DFT results

## zinc-blende BeS
Boltzmann equation in r2SCAN results
coherence fraction κC/(κP + κC) at 300 K from r2SCAN BTE calculations: 0.50 %
r2SCAN Boltzmann-transport lattice thermal conductivity anisotropy (highest/lowest direction) at 300 K: 1.00
lowest directional κL at 300 K (r2SCAN, phonon BTE): 149.96 W m⁻¹ K⁻¹
mean relative phonon linewidth at 300 K (BTE, r2SCAN): 0.31 %
r²SCAN-calculated mean κph at 300 K: 150.0 W m⁻¹ K⁻¹

## Sc3BO6 [Cmc2_1, #36]
Boltzmann equation in r2SCAN results
coherence fraction κC/(κP + κC) at 300 K from r2SCAN BTE calculations: 10.65 %
mode-averaged phonon linewidth normalized by frequency at 300 K with the r2SCAN meta-GGA: 1.7 %
direction-averaged lattice contribution to the thermal conductivity at 300 K from Boltzmann transport theory at the r2SCAN level: 5.92 W m⁻¹ K⁻¹

## Gd3GaO6 [Cmc2_1, #36]
Boltzmann equation in r2SCAN results
coherence fraction κC/(κP + κC) at 300 K from r2SCAN BTE calculations: 7.07 %
mean relative phonon linewidth at 300 K (BTE, r2SCAN): 2.02 %

## CsSi3As3 [Pbam]
Boltzmann equation in r2SCAN results
coherence fraction κC/(κP + κC) at 300 K from r2SCAN BTE calculations: 4.30 %
mean relative phonon linewidth at 300 K (BTE, r2SCAN): 1.49 %
r²SCAN-calculated mean κph at 300 K: 2.3 W m⁻¹ K⁻¹

## La3RhO6 [R-3]
Boltzmann equation in r2SCAN results
coherence fraction κC/(κP + κC) at 300 K from r2SCAN BTE calculations: 6.67 %
r2SCAN Boltzmann-transport lattice thermal conductivity anisotropy (highest/lowest direction) at 300 K: 1.47
lowest directional κL at 300 K (r2SCAN, phonon BTE): 4.22 W m⁻¹ K⁻¹
mean relative phonon linewidth at 300 K (BTE, r2SCAN): 1.97 %
r²SCAN-calculated mean κph at 300 K: 5.53 W m⁻¹ K⁻¹

## Au4SnO4 [P42/n]
Boltzmann equation in r2SCAN results
coherence fraction κC/(κP + κC) at 300 K from r2SCAN BTE calculations: 16.78 %
r2SCAN Boltzmann-transport lattice thermal conductivity anisotropy (highest/lowest direction) at 300 K: 1.05
lowest directional κL at 300 K (r2SCAN, phonon BTE): 0.95 W m⁻¹ K⁻¹
mean relative phonon linewidth at 300 K (BTE, r2SCAN): 2.67 %
direction-averaged lattice contribution to the thermal conductivity at 300 K from Boltzmann transport theory at the r2SCAN level: 0.98 W m⁻¹ K⁻¹

## InGa2Te3 [C2/m]
Boltzmann equation in r2SCAN+rVV10 results
coherence fraction κC/(κP + κC) at 300 K from r2SCAN BTE calculations: 1.00 %
r2SCAN Boltzmann-transport lattice thermal conductivity anisotropy (highest/lowest direction) at 300 K: 8.16
lowest directional κL at 300 K (r2SCAN, phonon BTE): 0.93 W m⁻¹ K⁻¹
mean relative phonon linewidth at 300 K (BTE, r2SCAN): 0.90 %
direction-averaged lattice contribution to the thermal conductivity at 300 K from Boltzmann transport theory at the r2SCAN level: 3.93 W m⁻¹ K⁻¹

## Ba2InTaO6 [Fm-3m, #225]
Boltzmann equation in r2SCAN results
coherence fraction κC/(κP + κC) at 300 K from r2SCAN BTE calculations: 5.75 %
r2SCAN Boltzmann-transport lattice thermal conductivity anisotropy (highest/lowest direction) at 300 K: 1.00
lowest directional κL at 300 K (r2SCAN, phonon BTE): 6.65 W m⁻¹ K⁻¹
mean relative phonon linewidth at 300 K (BTE, r2SCAN): 2.08 %
r²SCAN-calculated mean κph at 300 K: 6.65 W m⁻¹ K⁻¹

## YGaTeO6 [P-31c]
Boltzmann equation in r2SCAN results
coherence fraction κC/(κP + κC) at 300 K from r2SCAN BTE calculations: 3.72 %
r2SCAN Boltzmann-transport lattice thermal conductivity anisotropy (highest/lowest direction) at 300 K: 1.27
lowest directional κL at 300 K (r2SCAN, phonon BTE): 9.16 W m⁻¹ K⁻¹
mean relative phonon linewidth at 300 K (BTE, r2SCAN): 1.24 %
r²SCAN-calculated mean κph at 300 K: 10.8 W m⁻¹ K⁻¹

## CsVN2 [Fd-3m]
Boltzmann equation in r2SCAN results
coherence fraction κC/(κP + κC) at 300 K from r2SCAN BTE calculations: 15.00 %
r2SCAN Boltzmann-transport lattice thermal conductivity anisotropy (highest/lowest direction) at 300 K: 1.00
lowest directional κL at 300 K (r2SCAN, phonon BTE): 8.24 W m⁻¹ K⁻¹
mean relative phonon linewidth at 300 K (BTE, r2SCAN): 2.40 %
r²SCAN-calculated mean κph at 300 K: 8.2 W m⁻¹ K⁻¹

## Cs3BAsP [Cc, #9]
Boltzmann equation in r2SCAN results
coherence fraction κC/(κP + κC) at 300 K from r2SCAN BTE calculations: 30.49 %
r2SCAN Boltzmann-transport lattice thermal conductivity anisotropy (highest/lowest direction) at 300 K: 1.42
lowest directional κL at 300 K (r2SCAN, phonon BTE): 0.29 W m⁻¹ K⁻¹
mean relative phonon linewidth at 300 K (BTE, r2SCAN): 7.93 %
r²SCAN-calculated mean κph at 300 K: 0.349 W m⁻¹ K⁻¹

## chalcopyrite MgSiP2
Boltzmann equation in r2SCAN results
coherence fraction κC/(κP + κC) at 300 K from r2SCAN BTE calculations: 0.86 %
r2SCAN Boltzmann-transport lattice thermal conductivity anisotropy (highest/lowest direction) at 300 K: 1.02
lowest directional κL at 300 K (r2SCAN, phonon BTE): 26.03 W m⁻¹ K⁻¹
mean relative phonon linewidth at 300 K (BTE, r2SCAN): 0.58 %
direction-averaged lattice contribution to the thermal conductivity at 300 K from Boltzmann transport theory at the r2SCAN level: 26.44 W m⁻¹ K⁻¹
isotropically averaged lattice contribution to the thermal conductivity for a crystallite size of 20 nm at 300 K (DFT, r2SCAN): 5.7 W m⁻¹ K⁻¹